Simulation summary

According to rev-vdW-DF2//r²SCAN+rVV10, the reaction Ru(tmm)(CO)3 → C7H5O3Ru* + H* (by C-H scission; Ru(tmm)(CO)3 = tricarbonyl(trimethylenemethane)ruthenium) at a full inhibitor layer of aniline (bound by aniline → C6H6N* + ½ H2; 2.0 per nm²) on W(110) (clean surface) (1.48 nm² surface unit cell) (remark: not checked against measurements; no path to this product was searched) has a reaction energy (from the separated reactants to the adsorbed products) of -1.97 eV.
According to TASK on r²SCAN geometries, W-doped β-Ga$_2$O$_3$ (C2/m, 2.5% of Ga sites substituted, 9.5×10²⁰ cm⁻³) (neutral dopants periodically arranged on sites with 6-fold oxygen coordination, undoped lattice constants from r2SCAN, SOC omitted) (remark: not checked against measurements) has a magnetic moment per dopant of 3 μB, a magnetic moment on W of 2.41 μB and a magnetic moment on W's neighbors of 0.00 μB.
According to HSE06 hybrid DFT, oxygen interstitial near the heterointerface of an amorphous HfO$_2$ film on amorphous InGaZnO$_4$ (0.5 Å into the amorphous HfO2 from interface 1, bonded to 1 O + 1 Zn at charge +2, bonded to 1 Hf + 1 In + 1 Zn at charge -2) (remark: one site in one model; its depth differs with its charge; this method missed its lab check; includes rebonding) has a vertical level above valence band of amorphous InGaZnO4 (charge +1 to 0) of 3.54 eV, a relaxation energy after the vertical transition (charge +1 to 0) of 2.52 eV and a mass-weighted displacement ΔQ between the charge states (+1/0) of 22.4 amu^½ Å.
At the r²SCAN+rVV10 level, a Cl atom (bonded to Si of the surface) of reacted TaCl5 (split into Cl3Ta (on Co and Si), Cl (on Si) and Cl (on Co and Si)) on adsorbate-free CoSi$_2$(111) cut to expose an intact Si-Co-Si sandwich layer (at a coverage of 0.91/nm²) (remark: other products may be lower) shows a bond length Cl-Si (to the surface) of 2.08 Å and a height above the adsorbate-free surface's top heavy atom of 2.8 Å.
According to LAK + Boltzmann transport with a constant mean free path, hexagonal Ni$_3$Sn (relaxed using the r2SCAN functional) (remark: the same calculation in r2SCAN missed its lab check; the mean Hall coefficient's sign depends on the scattering that is assumed; so anisotropic that a polycrystal's value can lie far from the mean) has an ordinary weak-field Hall coefficient at 295 K (negative if electron-like) (field along a) of -2.95 ×10⁻¹⁰ m³/C, an ordinary weak-field Hall coefficient at 295 K (negative if electron-like) (field along c) of 0.804 ×10⁻¹⁰ m³/C and an ordinary weak-field Hall coefficient at 295 K (negative if electron-like) (averaged over directions) of -1.70 ×10⁻¹⁰ m³/C.
According to HISS, a W-on-Si substitution in zinc-blende GeSi (ordered alloy, total magnetic moment 2 μB for q = 0 and 1 μB for q = -1) (remark: the same atoms are lower as another defect; the spin is unsure; such values missed their lab check) has a relaxation energy (charge 0, from the geometry of charge -1) of 0.05 eV, a Huang Rhys factor (charge 0, from the geometry of charge -1) of 2.0, an effective phonon energy (charge 0, along the 0/-1 configuration coordinate) of 26 meV, a relaxation energy (charge -1, from the geometry of charge 0) of 0.05 eV, a Huang Rhys factor (charge -1, from the geometry of charge 0) of 1.9 and an effective phonon energy (charge -1, along the 0/-1 configuration coordinate) of 26 meV.
At the rev-vdW-DF2 level, the reaction SiCl* + H* → HCl* + Si* on Co/Si-terminated CoSi(100) precovered with 16.2 Si per nm² (1.17 nm² surface supercell) (remark: this method missed its lab check on clean surfaces' barriers; the surface itself rearranges; the layer rearranges into a lower form than its reference; an adsorbed state may be short-lived; the barrier may be far too high, as the path may not begin at the reactant's lowest pose; the layer is metastable) shows an activation barrier from the separately adsorbed reactants of 2.34 eV.
At the PW6B95-D3(BJ)//ωB97X-D3(BJ) level, the gas-phase reaction NH3 + SiCl(OSiH3)3 → HCl + Si(NH2)(OSiH3)3 (second reactant: a molecular model of a chloride; surface modeled: silica) (remark: not checked against measurements) shows a reaction enthalpy at 298 K of 31.2 kJ/mol.
At the HSE06 hybrid DFT level, an O vacancy (charge +1; the missing O was bonded to 1 In, 1 Ga and 2 Zn; nearest metals In at 1.9 Å, Zn at 2.3 Å, Zn at 2.4 Å, Ga at 2.7 Å and Zn at 3.6 Å) in InGaZnO$_4$ in a low-density amorphous state at 5.24 g/cm³ (remark: not checked against measurements; a learned potential made the glass) shows an energy relative to the mean of the two neighbouring charge states (positive if this form is never stable) of 0.46 eV.
At the r²SCAN on r²SCAN+rVV10 geometries level, a Ti atom (in ClTi; bonded to Cl, and to 3 Ru of the surface) of the adsorbed product of the step TiCl2* → TiCl* + Cl* (earlier: TiCl4 dissociates at its bond to Cl, then the fragment gives Cl to the face) on bare Ru(0001) slab (at a coverage of 0.99/nm²) (remark: the product may have lower forms) shows a Bader charge of Ti (ground state) of 1.44 e, a Bader charge of Ti (with the core hole, counting its charge) of 1.08 e and an adsorbate's gain of Bader electrons with the core hole (which overstates the charge transfer) of 1.28.
At the optB88-vdW//rev-vdW-DF2 level, chlorine loss from adsorbed SiH$_2$Cl (SiH$_2$Cl* → SiH$_2$* + Cl*) on the Ni/Si-terminated NiSi(010) slab with bulk axes b < a < c (remark: the same calculation in rev-vdW-DF2 missed its lab check) shows an activation barrier from the adsorbed reactant of 0.04 eV.
At the a collision-limit estimate on CCSD(T)//PBE0-D3(BJ) level, the gas-phase reaction ZrCl(OH)3 → ZrCl(OH)2 + OH (remark: not checked against measurements) shows a log10 of an upper bound on the high-pressure rate constant in s⁻¹ (200 °C) of -40.1, a log10 of an upper bound on the high-pressure rate constant in s⁻¹ (300 °C) of -30.2 and a log10 of an upper bound on the high-pressure rate constant in s⁻¹ (400 °C) of -23.2.
At the r2SCAN meta-GGA level, the fcc Cu(111) / Mo-terminated A15 Mo3Si(001) junction (bottom-up sequence, lattice matching 17:4 (surface cells), largest strain 1.9%, in-plane rotation of close-packed rows 7° per successive crystal) (remark: an idealized interface; a lower structure may exist) shows a net Bader charge per area of the lower Cu of -2.9 e/nm² and a net Bader charge per area of the upper Mo3Si of 2.9 e/nm².
According to B2GP-PLYP-D3(BJ)//ωB97X-D3(BJ), gaseous AlCl2(hfac) (name: dichloro(hexafluoroacetylacetonato)aluminium) (remark: not checked against measurements) has a vertical ionization energy of 11.05 eV, an adiabatic ionization energy of 10.52 eV, a vertical electron affinity of 2.23 eV, an adiabatic electron affinity of 2.83 eV and an anion vertical detachment energy of 3.30 eV.
At the r2SCAN meta-GGA level, a Si dangling bond (backed by three Si) with added H near the interface of SiO2 on Si(001) (model 3) (in the silicon, 0.9 Å away from interface 2) (remark: one site in one model; a lower structure may be missing; the same calculation in HSE06 missed its lab check) shows a passivation reaction energy (negative if exothermic) exchanging atoms with H2 molecules (Fermi level at mid-gap of Si) of -1.05 eV.
According to HSE06 hybrid DFT, a Nb interstitial defect in diamond cubic Si (q = +2, S = 3/2, approximately T$_d$ symmetry) (remark: sensitive to the k-mesh) has a net spin on all the Nb atoms of 1.30 electrons and a net spin on all the Si atoms of 1.70 electrons.